Computed values

With MEAM (force field), we obtain for the (10-10) surface plane of Co₃Fe [P-3m1] (4.2 Å thick) a surface energy of 2.01 J/m². With HSE06, we obtain for the (10-10) surface plane of C14 Laves phase Re₂Lu (13.8 Å thick) (remark: doubtful: it includes the strain energy of another functional's geometry) a surface energy of 2.45 J/m². With LDA, we obtain for the (110) surface plane of Al₂GaP₃ [C222₁] (15.5 Å thick) (remark: doubtful: it includes the strain energy of another functional's geometry) a surface energy of 1.66 J/m². Calculations on the (010) surface plane of Al₂ZnAu₂ [Pmmn] (6.5 Å thick) with PBEsol yield a surface energy of 1.14 J/m². With optB88-vdW, we obtain for the (010) surface of Al2B2N3As [Cm] (5.3 Å film) (remark: doubtful: it includes the strain energy of another functional's geometry) a surface energy of 1.24 J/m². With r²SCAN+rVV10, we obtain for the (100) surface of TiPd3 [I4/mmm] (3.9 Å film) a surface energy of 2.23 J/m². Calculations on the (100) surface plane of V-phase AlSc₂Si₂ (9.8 Å thick) with r²SCAN+rVV10 (remark: doubtful: it includes the strain energy of another functional's geometry) yield a surface energy of 1.72 J/m². Calculations on the (11-20) surface plane of GdRbO₂ [R-3m] (5.3 Å thick) with r²SCAN yield a surface energy of 1.15 J/m². With HISS, we obtain for the (110) surface plane of CuTiHf [P4/nmm] (10.8 Å thick) (remark: doubtful: it includes the strain energy of another functional's geometry) a surface energy of 2.20 J/m². With PBEsol, we obtain for the (10-10) surface of TaMnGe [P-62m] (22.2 Å film) a surface energy of 2.72 J/m². With r²SCAN, we obtain for the (110) surface of La2RhPdGe4 [Amm2] (6.2 Å film) a surface energy of 1.12 J/m². Calculations on the (001) surface plane of Zn₂YGe₂ [Cmcm] (6.0 Å thick) with PET-MAD-S 1.6 (machine-learned potential) yield a surface energy of 1.19 J/m². Calculations on the (110) surface of RuPdP [F-43m] (3.9 Å film) with MACE-MPA-0 (machine-learned potential) yield a surface energy of 1.32 J/m². Calculations on the (001) surface plane of Ni₇Pt₅ [C2/m] (16.4 Å thick) with MEAM (force field) yield a surface energy of 1.93 J/m². With MACE-MPA-0 (machine-learned potential), we obtain for the (0001) surface plane of Al₂Ag₅ [R-3m] (15.8 Å thick) a surface energy of 0.72 J/m². With r²SCAN+SOC, we obtain for the (11-20) surface of Ca2BiSb [R3m] (9.8 Å film) (remark: doubtful: it includes the strain energy of another functional's geometry) a surface energy of 0.72 J/m². With optB88-vdW, we obtain for the (100) surface of Sr2Pd2Al [Fdd2] (5.1 Å film) (remark: doubtful: it includes the strain energy of another functional's geometry) a surface energy of 0.93 J/m². Calculations on the (010) surface plane of Ba₆NO₃F₂ [C2/m] (11.7 Å thick) with vdW-DF-C09 (remark: doubtful: it includes the strain energy of another functional's geometry) yield a surface energy of 0.82 J/m². Calculations on the (110) surface plane of PdBaO₃ [C2/m] (9.7 Å thick) with r²SCAN+SOC yield a surface energy of 0.53 J/m². With r²SCAN, we obtain for the (100) surface plane of Ni₂YbSi₂ [I4/mmm] (3.9 Å thick) (remark: doubtful) a surface energy of 1.71 J/m². With rev-vdW-DF2, we obtain for the (11-20) surface of Si4CGe3 [P3m1] (5.5 Å film) (remark: doubtful: it includes the strain energy of another functional's geometry) a surface energy of 0.76 J/m². Calculations on the (001) surface plane of NiTa [P4/nmm] (5.8 Å thick) with HSE06 (remark: doubtful: it includes the strain energy of another functional's geometry) yield a surface energy of 3.90 J/m². With HSE06, we obtain for the (100) surface of Mg4Rh3Cu [I4/mmm] (4.4 Å film) (remark: doubtful: it includes the strain energy of another functional's geometry) a surface energy of 1.41 J/m². With PBEsol, we obtain for the (10-10) surface plane of Sn₂Al₃RhSc₃ [P-62m] (12.0 Å thick) a surface energy of 1.22 J/m².